First-principles data

enargite-type Cu3PS4
functional: DFT-r2SCAN
G: 39 GPa
modulus of elasticity in tension: 102 GPa

HfNb2B4 in Immm
functional: DFT-r2SCAN
G: 225 GPa
modulus of elasticity in tension: 527 GPa

Fe7Hf2 in No. 12
functional: DFT-r2SCAN
G: 73 GPa
modulus of elasticity in tension: 188 GPa

ZrFe4Al8 in I4/mmm
functional: DFT-r2SCAN
G: 95 GPa
modulus of elasticity in tension: 228 GPa

Cu3La2Ni in No. 25
functional: DFT-r2SCAN
G: 12 GPa
modulus of elasticity in tension: 35 GPa

Al2GeMn3 in No. 65
functional: DFT-r2SCAN
G: 78 GPa
modulus of elasticity in tension: 188 GPa

Fe3Pd13 in No. 38
functional: DFT-r2SCAN
G: 60 GPa
modulus of elasticity in tension: 163 GPa

C2ScTa in No. 141
functional: DFT-r2SCAN
G: 193 GPa
modulus of elasticity in tension: 460 GPa